Simulation summary

According to r2SCAN+rVV10, bilayer ZrNBr (remark: this method failed a lab check: normal stiffness) has a normal stiffness of 50.0 GPa/nm.
According to r2SCAN+rVV10, a two-layer V2AgS4 slab has a normal stiffness of 83.5 GPa/nm, an interlayer shear force constant per unit area of 11.2 GPa/nm and a vertical gap between the layers' outermost atomic centres of 3.01 Å.
According to r2SCAN+rVV10, a two-layer NiI2 slab (remark: this method failed a lab check: normal stiffness) has a normal stiffness of 40.1 GPa/nm.
At the r2SCAN+rVV10 level, a two-layer NaInI4O12 slab (remark: this method failed a lab check: normal stiffness) shows a normal stiffness of 97.2 GPa/nm.
According to r2SCAN+rVV10, a two-layer CdCl(OH) slab (remark: this method failed a lab check: normal stiffness) has a normal stiffness of 47.8 GPa/nm.
At the r2SCAN+rVV10 level, a two-layer BiS2 slab (remark: this method failed a lab check: normal stiffness) shows a normal stiffness of 59.0 GPa/nm.
According to r2SCAN+rVV10, the TiCl3 bilayer (space group No. 151) (remark: this method failed a lab check: normal stiffness) has a normal stiffness of 46.6 GPa/nm.
According to r2SCAN+rVV10, a two-layer TaMn2Te3 slab has a normal stiffness of 53.6 GPa/nm, an interlayer shear force constant per unit area of 16.7 GPa/nm and a vertical gap between the layers' outermost atomic centres of 2.78 Å.